Crystal	Symmetry	Theory	Result
LiIn5Se8	P-42m	r2SCAN+rVV10	nearest neighbours (Li–Se) 2.54 Å; nearest neighbours (In–Se) 2.55 Å
rhombohedral Ge3 P1 S4 Sc8	R-3m, no. 166	r2SCAN meta-GGA	nearest neighbours (Sc–P) 2.65 Å; nearest neighbours (Sc–Ge) 2.66 Å; nearest neighbours (Sc–S) 2.68 Å
tetragonal Cl1 K2 N3	P4/mbm, no. 127	r2SCAN meta-GGA	nearest neighbours (N–N) 1.17 Å; nearest neighbours (K–N) 2.90 Å; nearest neighbours (K–Cl) 3.38 Å
tetragonal ordered IrIn0.2Ga0.8	P4/mmm, no. 123	r2SCAN meta-GGA	nearest neighbours (Ir–Ga) 2.56 Å; nearest neighbours (Ir–In) 2.88 Å
tetragonal Ru1 W1 Zn1	P4/nmm, no. 129	r2SCAN meta-GGA	nearest neighbours (Zn–Zn) 2.57 Å; nearest neighbours (W–Ru) 2.61 Å
orthorhombic Ag1 Al3 Y2	Fmmm, no. 69	r2SCAN meta-GGA	nearest neighbours (Ag–Al) 2.62 Å; nearest neighbours (Al–Al) 2.62 Å; nearest neighbours (Y–Al) 3.17 Å; nearest neighbours (Y–Ag) 3.18 Å
orthorhombic In1 La12 Pd5	Immm, no. 71	r2SCAN meta-GGA	nearest neighbours (La–Pd) 2.86 Å; nearest neighbours (La–In) 3.55 Å
orthorhombic Ca4 In1 N2 Sn1	Amm2, no. 38	r2SCAN meta-GGA	nearest neighbours (Ca–N) 2.36 Å; nearest neighbours (In–Sn) 2.97 Å